Simulation summary

N2 O1 Si2 (space group Cmc2$_{1}$, orthorhombic), Si-site Bi, net spin 1 μB at charge 0 and 0 μB at charge -1 by DFT-HSE06 (remark: such barriers missed their lab check, and real ones can be far lower) → E$_{b}$,p (classical, CC diagram, q = -1 before capture) 0.84 eV, Marcus barrier for hole capture in charge state -1 0.44 eV
hexagonal La$_{2}$O$_{3}$ (space group P-3m1, trigonal), complex of the H interstitial and La-site Hf, charge -1, spin 1/2, about Cs symmetry, nucleus: La with 7 O at 2.39 to 2.93 Å, with the most spin, mean of 2 alike by PBEsol on HSE06 geometries (remark: hardly checked against measurements for such a metal; a lower, rearranged state exists; the cell is far too small for this state; the orbital term is left out, and may be large; the isotropic part lacks core polarization) → ¹³⁹La isotropic hyperfine coupling constant 21.9 MHz, anisotropic ¹³⁹La hyperfine coupling constant b (A∥ = a + 2b) 8.57 MHz
wurtzite AlN (space group P6$_{3}$mc, hexagonal), complex of the H interstitial and Al-site Zn, net spin 1 μB at charge -1 and 0 μB at charge -2 by HISS + one-dimensional multiphonon theory with HSE06 coupling (remark: one charge is never the lowest (negative U); the pair isn't bound at some charges; such values missed their lab check badly, and real capture can be far faster) → σ$_{n}$ (direct multiphonon, 300 K, q = -1) 8.5e-20 cm²
reaction HOCl + GeH(OH)$_{2}$(GeH$_{3}$) → HCl + GeH(OH)$_{2}$(OGeH$_{3}$) in aqueous solution, undissociated molecules at 1 mol/L in pure water, no explicit solvent by r2SCAN-D4/SMD//B3LYP-D4 (remark: checked against only a few measurements) → Gibbs free energy change for the reaction at 25 °C -285.8 kJ mol⁻¹
solid SrF$_{2}$ (space group Fm-3m), etch reaction SrF2(s) + 2 NH3(g) → Sr(NH2)2(g) + 2 HF(g) by HSE06-D3(BJ)//r2SCAN+rVV10 (remark: only r2SCAN+rVV10 has a lab check's verdict) → energy of the overall reaction per atom removed 7.85 eV
aqueous oxidation of the Si-B bond of SiH2(OH)-BH3⁻ (a cluster model of boron-doped silicon) by H2SO5, 3 further explicit waters, etchant at 1 mol/L, its parts already together, multistep oxidation by r2SCAN-D4/SMD//B3LYP-D4 (remark: this method missed its lab check) → G$_{rel}$ of the reactant complex (RC) at 25 °C, with the infinitely separated reactants set to zero 2.8 kJ mol⁻¹, ΔG‡ of the first step (H transfer) measured from the separated reactants at 25 °C 54.9 kJ mol⁻¹, relative Gibbs free energy of Int1 (bond unbroken, 25 °C, separated reactants = 0) -19.2 kJ mol⁻¹, relative Gibbs energy of TS2 (Si-O formation and H transfer, 25 °C, separated reactants = 0) -13.8 kJ mol⁻¹, ΔG(IM2) relative to isolated reactants (adduct, T = 25 °C) -14.4 kJ mol⁻¹, Int3 adduct free energy vs. free reactants (25 °C) -14.1 kJ mol⁻¹
SiH(OCH$_{3}$)$_{3}$ + H$_{2}$ → SiH$_{2}$(OCH$_{3}$)$_{2}$ + CH$_{3}$OH (gas-phase protonolysis) by transition-state theory with Eckart tunneling on ωB97M-V//ωB97X-D3(BJ) (remark: this method missed its lab check on rates) → log10 k$_{HPL}$ at 100 °C (k in cm³/molecule/s) -43.0, log10 k$_{HPL}$ at 200 °C (k in cm³/molecule/s) -36.6, log10 k$_{HPL}$ at 300 °C (k in cm³/molecule/s) -32.4, log10 k$_{HPL}$ at 400 °C (k in cm³/molecule/s) -29.4
otherwise H-covered Si(001)-2×1, with its top three layers of Ge, reaction B2H6(g) → BH3* + BH3(g) (dissociative adsorption) at the two atoms of one dimer (bare Ge and bare Ge), 2.36 nm² cell by r2SCAN+rVV10 (remark: not checked against measurements) → binding energy before reaction (negative if bound) -0.31 eV, reaction energy from separated reactants to separated products 1.05 eV, E$_{rxn}$ at the most stable site found (separated products vs. separated reactants) 0.64 eV
AuSn intermetallic (space group P6$_{3}$/mmc, hexagonal), (0001) slab, NiAs-type structure, 16.8 Å slab, relaxed in the 1×1 cell, cut between atomic planes 1.40 Å apart, with Sn outermost on one side and Au on the other, on the side cut with Sn outermost, for the Au atom 1.24 Å below the outermost atom by DFT-r2SCAN (remark: the clean faces are a reconstruction, which may need heat to form) → z − z$_{bulk}$ (z along the outward surface normal) 0.08 Å, lateral atomic relaxation from the bulk-truncated position 0.00 Å, QTAIM atomic charge -0.91 e, shortest Au-Sn interatomic distance 2.804 Å
Ca-doped wurtzite ZnO with Ca on 8.33% of cation sites, (0001) film at -1% biaxial strain, one quasi-random Zn44Ca4O48 cell, lowest unconstrained path found for polarization reversal in 48 formula units by DFT-PBEsol (remark: not checked against measurements) → polarisation switching barrier 53.9 meV per formula unit
rutile MgF2 (space group P42/mnm), Zn on Mg's site by r2SCAN with HSE06 band edges (remark: a charge may not be stable; the host's gap may be too narrow) → (0/-2) charge transition level below the CBM 0.29 eV
elementary step SiH$_{3}$Cl* → SiH$_{2}$Cl* + H* on CoSi$_{2}$(111) (Si termination) with CH$_{2}$CHCH$_{2}$ pre-adsorbed at 6.3 per nm², 1.12 nm² cell by rev-vdW-DF2 (remark: not checked against measurements; the surface itself rearranges; the layer rearranges into a higher form than its reference, and a lower one may exist; the search may have missed a lower arrangement of the layer) → ΔE$_{rxn}$ (species adsorbed separately) 0.55 eV
GaN(10-10) surface with one OH on every surface Ga atom and one H on every surface N atom, etch step *NH + HF(g) → F (on 1 Ga) + *NH-H (HF splitting its H-F bond), 0.99 nm² cell by r2SCAN+rVV10 (remark: charges from the smooth valence density) → Bader charge of the reacting Ga atom at the transition state 1.74 e, Bader charge of the reacting N atom at the transition state -1.59 e, Bader charge of the reacting F atom at the transition state -0.77 e, Bader charge of the reacting H atom at the transition state 0.59 e
monoclinic ZrO$_{2}$, complex of Zr-site Ti and Zr-site Si, charge +1, spin 1/2, about C1 symmetry, nucleus: Ti with 6 O at 1.81 to 2.29 Å, part of the defect, 4.85 Å from the atom with the most spin by PBEsol on HSE06 geometries (remark: not checked against measurements; a lower, rearranged state exists) → ⁴⁷Ti quadrupolar coupling constant 32.2 MHz
transition state 1 of aqueous acid hydrolysis by H$_{3}$O⁺ cleaving the Si-O bond of SiF$_{3}$-OSiH$_{3}$, modelling SiO$_{2}$, 2 further explicit waters, etchant at 1 mol/L, associative path; at this point: Si-O forms by ωB97M-V/SMD//B3LYP-D4 (remark: the vibrations don't confirm a saddle) → Wiberg bond index of the Si–O bond to the leaving group 0.79, q$_{IAO}$(central Si) 2.09 e, charge of the departing O atom in the intrinsic atomic orbital basis -1.02 e, bond order (Wiberg) of the nascent Si–O bond 0.18
amorphous Ga-Zn oxide (Ga:Zn = 5:1), H atom (neighbours Zn at 1.64 Å (which has 3 O), Ga at 1.76 Å (4 O); nearest O at 2.29 and 2.39 Å) at an O vacancy with one H 2.2 Å away (charge -1; as H on metal; the missing O was bonded to 2 Ga and 1 Zn; the metals nearest to the vacant site are Ga at 1.4 Å, Ga at 1.6 Å, Zn at 2.4 Å, Ga at 2.7 Å and Zn at 3.1 Å) by DFT-r2SCAN (remark: such values missed their lab check, which had only other elements; a learned potential made the glass; metals trap two of the electrons) → electric quadrupole coupling constant C_Q of the ²H nucleus 0.083 MHz, EFG tensor asymmetry 0.13
Pca2₁ Hf$_{0.5}$Zr$_{0.5}$O$_{2}$:N (3.12% anion-site substitution, 1.56% of O sites vacant for charge compensation), (111) film at 0% biaxial strain, one quasi-random Hf16Zr16O61N2 cell, uniform polarization reversal through the tetragonal structure by DFT-PBEsol (remark: not checked against measurements) → polarisation switching barrier 48.5 meV per formula unit, reaction energy of polarization switching, E$_{final}$ − E$_{initial}$, without dopant rearrangement 11.1 meV per formula unit, P$_{s}$ = ΔP/2 along the c axis 50.2 μC cm⁻²
wurtzite-phase AlN (0001) layer between two grounded Ru (0001) contacts, 16 cation planes thick, hcp Ru strained to fit the film, abrupt single-domain model by RPBE on r2SCAN+rVV10 geometries (remark: not checked against measurements; sensitive to the k-mesh) → out-of-plane electric field E$_{film}$ (negative if opposed to the polarization P) 0.4 MV/cm
Ta$_{2}$N (tantalum nitride) (space group P-3m1, trigonal), freestanding (10-10) thin film (t = 0.44 nm), 5 atomic layers, both faces Ta-terminated and cut 0.89 Å above the next Ta layer, 300 K, current along [0001] by PBEsol + non-self-consistent spin-orbit coupling on rescaled r2SCAN geometries (remark: not checked against measurements) → width-normalized ballistic conductance 5.09 G₀/nm, Sharvin conductance per unit area 0.893 ×10¹⁵ S/m², ballistic conductance per area normalized to the bulk value 1.04, ratio of electrical conductivity to that of the bulk for a common constant relaxation time 0.317
ZnInGaO4 (space group R3m), Fe on Zn's site, ordered model, charge +2, 4 unpaired electrons, no free-carrier scattering, 1e20 defects/cm³ by HSE06 (partly with r2SCAN force constants) + T-matrix and Boltzmann transport (remark: the same calculation in r2SCAN missed its lab check on dopants that give free carriers; the defect's scattering is probably a little low; leaves out scattering by the defect's spin or reorientation; the real, disordered material conducts heat much less well) → average rate of phonon scattering by defects at 0.5 THz 0.026 ns⁻¹, average rate of phonon scattering by defects at 1.5 THz 3.1 ns⁻¹
the gas-phase protolysis PtF6 + H2O2 → Pt(OOH)F5 + HF by ωB97M-V//ωB97X-D3(BJ) → Eckart tunnelling factor κ at 100 °C for the highest TS 1, Eckart tunnelling factor κ at 200 °C for the highest TS 1, Eckart tunnelling factor κ at 300 °C for the highest TS 1, Eckart tunnelling factor κ at 400 °C for the highest TS 1
CoSi (cobalt silicide) (space group P2$_{1}$3, cubic), decohesion between adjacent (100) planes, B20 structure, cut between atomic planes 1.28 Å apart, with Co and Si outermost on both sides by DFT-r2SCAN (remark: r2SCAN probably overstates the clean faces' magnetism) → maximum atomic moment m$_{max}$ at a rigid cleavage opening of 1.4 Å 0.81 μ_B, maximum atomic moment m$_{max}$ at a rigid cleavage opening of 1.9 Å 1.01 μ_B, maximum atomic moment m$_{max}$ at a rigid cleavage opening of 2.6 Å 1.08 μ_B, maximum atomic moment m$_{max}$ at a rigid cleavage opening of 3.6 Å 1.10 μ_B, largest local moment μ$_{max}$ in the unrelaxed, widely separated halves 1.10 μ_B
Br-Si(100)(2×1) with one Si-Br bond on each dimer atom, one impact of a neutral 15 eV Ar atom, incident along the normal, aimed at a point 0.1 Å from the middle of the widest gap between the top atoms, on a line that passes 1.90 Å from Si 1.2 Å below the top and 0.15 Å from Si 2.5 Å below the top, slab at 0 K, depths below the host's highest atom, negative above it by r2SCAN molecular dynamics (remark: the total energy wasn't well conserved; one trajectory, not a mean) → projectile KE after 163.8 fs 0.15 eV, projectile KE after 370.8 fs 0.66 eV, projectile KE after 577.5 fs 0.24 eV
amorphous In-Ga-Zn-O (In:Ga:Zn = 5:1:6), O atom (bonded to 1 In and 2 Zn; 3.99 Å from the defect) at interstitial H (charge +1; as a hydroxyl; nearest metals Zn at 2.2 Å, In at 2.5 Å, Zn at 2.5 Å, In at 2.5 Å and In at 2.6 Å) by DFT-r2SCAN (remark: such values missed their lab check; a learned potential made the glass) → electric quadrupole coupling constant C_Q of the O-17 nucleus -3.43 MHz, EFG tensor asymmetry 0.73